Computed values

LiSr4B3N6 [Im-3m, No. 229] by HSE12s → calculated E_gap 3.27 eV
SnGe2N4 [Fd-3m, No. 227] by hybrid DFT (HSE06) → calculated E_gap 2.77 eV
Nb4AgSnC2 [P-6m2, No. 187], (11-20) facet, t_film = 7.9 Å by r2SCAN+D3(BJ) → calculated E_gap 0.00 eV
Au2AgZn4 [R-3m, No. 166], (10-11) facet, t_film = 3.7 Å by HSEsol → calculated E_gap 0.00 eV